Computed values

| Crystal | Space group | Method | Remark | Alloy formation enthalpy from the P2/m parent compounds ZrTiS2Se2 and HfTiS2Se2 [meV atom⁻¹] |
|---|---|---|---|---|
| HfZrTi2S4Se4 | C2/m | TPSS | doubtful: it includes the strain energy of another functional's geometry | 0.210 |